| Crystal | Symmetry | System | Theory | Average volume per atom [Å3/atom] |
|---|---|---|---|---|
| In5AuNi2Pd2 | Pm | -2% (001) biaxial strain | PBEsol | 18 |
| Hf2S3Se | P3m1 | - | MACE-MPA-0+D3(BJ) (machine-learned potential) | 22 |